## C₁₀H₁₂MnN₂O₈S₂ [P2₁/c]
r2SCAN+rVV10 shifted to the HSE06 gap results
RI at 589 nm (12° from the c axis): 1.56
refractive index n along [010] at λ = 589 nm: 1.78
principal refractive index at 589 nm (17° from a): 1.81

## La2W2O9 [P-1]
r2SCAN shifted to the HSE06 gap results
principal refractive index at 589 nm (37° from a): 2.11
RI at 589 nm (33° from the c axis): 2.20
589 nm refractive index along an indicatrix axis inclined at 32° to b: 2.26

## FrKAt₂ [R3̄m]
r2SCAN shifted to the HSE06 gap+SOC results
ordinary refractive index at 589 nm: 1.92
refractive index for 589 nm light polarised parallel to the c-axis: 1.94

## Ba₂WO₃F₄ [Cc]
r2SCAN shifted to the HSE06 gap results
refractive index n along [010] at λ = 589 nm: 1.76
index of refraction at 589 nm almost perpendicular to the ab-plane: 1.81
principal refractive index at 589 nm (3° from a): 1.82